Crystal	System	Theory	Remark	Result
o-ZrO2 (Pca2₁, polar) with 1.56% of O sites vacant and uncompensated	(111) film at -2% biaxial strain, Zr32O63 cell, uniform polarization reversal with oxygen crossing the cation planes, through Pbcm	LDA	not checked against measurements	ferroelectric switching barrier 100.6 meV per formula unit; end-point energy difference of the switching path (final minus initial) at fixed dopant arrangement 0.2 meV per formula unit; switched charge density along c divided by two (P_s) 62.5 μC/cm2
hydroxylated monoclinic HfO2(001), with 7.6 bridging OH per nm²	O atom (in C9H21O3Ti; bonded to C and Ti; one of 2 alike) of the adsorbed product of the step O-H* + Ti(OiPr)4 → O-Ti(OiPr)3* + iPrOH, coverage 0.95 per nm²	r²SCAN ΔSCF on r²SCAN+rVV10 geometries	its lab check passed, but had no case like this; the product may have lower forms	O 1s core-level binding energy (CLBE, from the surface's pre-adsorption vacuum level, aligned to one measured peak) 535.89 eV; ΔE_B(O 1s) relative to the substrate line 0.59 eV; initial-state contribution to the O 1s core-level shift relative to the substrate peak 0.27 eV; screening component of the substrate-referenced oxygen 1s binding-energy shift 0.32 eV